First-principles data

Crystal, Symmetry, Case, Functional, Result
(100)-oriented VTlCs₂Se₄ surface, I-42m, film thickness 12.7 Å, hybrid DFT (HSE06), calculated energy gap 2.22 eV
NaAlSe2, C2/c, "(010) surface, 13.2 Å film", DFT (r2SCAN), electron affinity χ 2.78 eV